Crystal & Symmetry & Case & Theory & Result \\
\hline
LaYbH2O4 & Pm, no. 6 & - & HSE06+BSE & reflectivity R(λ = 589 nm) 11.24 %; refractive index at 589 nm 2.009 \\
iron titanium sulfide (FeTi2S4) & Fd-3m, no. 227 & under an applied pressure of 6 GPa & optB88-vdW & magnetic moment 0.00 μB/atom \\
calcium silver tin phosphide (Ca3Ag2Sn2P4) & P-3m1, no. 164 & - & TM & density of electronic states g(E) within roughly 0.4 eV on either side of the Fermi level 0.147 states/eV per atom \\
intermetallic Ti3MoGa2 & Cmmm, no. 65 & - & HSE & Debye temperature from elastic constants 447.9 K \\